Computed values

Task: estimate the vdW-DF2 result for InN (+3.6% shear, axes [1-100] and [11-20]).
Answer: strain energy 3.574 meV/atom and shear stress component 1.834 GPa

Task: estimate the PBEsol result for Cd2Mg2S3Te in R3m, #160.
Answer: elastic stiffness coefficient c33 84.85 GPa, elastic stiffness coefficient c44 13.40 GPa, VRH Poisson's ratio 0.358, longitudinal acoustic velocity (polycrystalline average) 4.285 km s⁻¹, aggregate shear-wave velocity V_S 2.016 km s⁻¹ and Θ_D (elastic) 228.8 K

Task: estimate the LDA result for Hf2TiTe6 in P-3m1.
Answer: calculated VBM–CBM gap 0.00 eV

Task: estimate the LDA result for BiSbOSe2 in Cmc21, #36 (remark: doubtful: it relaxed to a cell whose proportions differ from the given one's by over 8%).
Answer: electron effective mass m* 0.21 mₑ

Task: estimate the r2SCAN result for Ti4N3O in Cmmm, #65.
Answer: density of states within about 0.2 eV of the Fermi energy 0.380 states/eV per atom

Q: What does PBEsol give for TiPdGe in F-43m (+1.5% biaxial strain in the (110) plane)?
A: The lowest zone-center optical phonon frequency (negative if imaginary) is 199.2 1/cm.

Task: estimate the HSE06 result for TaAlSi in Fdd2.
Answer: mean atomic volume 15.3 Å³/atom

Q: What does SOGGA11 give for Al6AsPS4 in C2/m?
A: The formation energy is -0.67 eV atom⁻¹.

Task: estimate the r2SCAN result for Cu3PS4 in Pmn21 (-1% biaxial strain in the (010) plane).
Answer: strain energy 1.680 meV/atom and mean in-plane stress σ_∥ (positive = tensile) -1.584 GPa

Task: estimate the PBEsol result for Hf3MoCN3 in Pm-3m.
Answer: net spin moment 0.11 μ_B/atom

Task: estimate the HSE06+D3(BJ) result for CuCdI3 in C2/m.
Answer: lowest zone-center optical phonon frequency (negative if imaginary) 22.82 1/cm

Q: What does r2SCAN give for LiHg2AlSe4 in I-4, #82 (biaxially strained by +3% in the (110) plane, cell otherwise fixed)?
A: The nearest-neighbor distance averaged over all atoms is 2.520 Å, the shortest Se–X distance (X in the first shell) is 2.424 Å and the maximum first-shell Se–neighbour separation r_max is 2.750 Å.

Q: What does PBEsol give for BSiPN4 in R3, #146 (ε_biax = +3% in the (10-10) plane)?
A: The lowest zone-center optical phonon frequency (negative if imaginary) is 229.2 1/cm, the ⟨ε_∞⟩ is 3.868 and the n_avg (long-wavelength limit, mean over directions) is 1.967.

Task: estimate the PET-OMat-S (machine-learned potential) result for BaPt3Cu2 in P6/mmm, #191.
Answer: elastic stiffness coefficient c44 51.28 GPa, VRH Poisson's ratio 0.311, longitudinal acoustic velocity (polycrystalline average) 3.829 km s⁻¹, aggregate shear-wave velocity V_S 2.004 km s⁻¹ and Θ_D (elastic) 252.4 K

Task: estimate the r2SCAN result for Sc2AuIn in P4/mmm, #123.
Answer: mean atomic volume 20.9 Å³/atom

Q: What does SevenNet-l3i5+D3(BJ) (machine-learned potential) give for LaIBr2 in Cmc21?
A: The G_Hill is 11.49 GPa, the polycrystalline Young's modulus (Hill) is 29.31 GPa, the maximum phonon frequency at Γ (simulation cell) is 152.7 1/cm, the E_mix (ref. LaI3 and LaBr3, both Cmcm) is 11.47 meV/atom and the VRH Poisson's ratio is 0.275.